Calculated properties

LuCuO2 in R-3m, (11-20) surface, 3.4 Å film by HSE06 => surface energy 0.83 J/m2
Sc5Ru4In(101) surface in P4/mmm, 9.4 Å film by PBEsol => surface energy 2.17 J/m2
Pb3Zn2S5(010) surface in C2/m, 6.1 Å film by r2SCAN => surface energy 0.43 J/m2
Fr3OI in P63/mmc, (10-10) surface, 21.1 Å film by PBEsol => surface energy 0.08 J/m2
LaScPd2Ga2(10-10) surface in P-3m1, 7.7 Å film by vdW-DF (remark: doubtful: it includes the strain energy of another functional's geometry) => surface energy 1.22 J/m2
Ti2WCu4Al(010) surface in P21/m, 6.7 Å film by PBEsol => surface energy 2.19 J/m2
Cu2Sb3 in R-3c, (10-11) surface, 8.4 Å film by PBEsol => surface energy 0.67 J/m2
CaZnGa3(100) surface in I4mm, 6.2 Å film by PET-MAD-S 1.6 (machine-learned potential) => surface energy 0.90 J/m2
Ag7Cu2(100) surface in C2/m, 4.3 Å film by LDA (remark: doubtful: it includes the strain energy of another functional's geometry) => surface energy 1.42 J/m2
CuAl2AsSe2(100) surface in I-4m2, 9.9 Å film by vdW-DF2 (remark: doubtful: it includes the strain energy of another functional's geometry) => surface energy 0.61 J/m2
Ta4NbGe3(100) surface in I4/mcm, 10.1 Å film by HSE06 (remark: doubtful: it includes the strain energy of another functional's geometry) => surface energy 2.70 J/m2
Al2Si2O7(010) surface in C2/m, 8.1 Å film by WC (remark: doubtful: it includes the strain energy of another functional's geometry) => surface energy 1.28 J/m2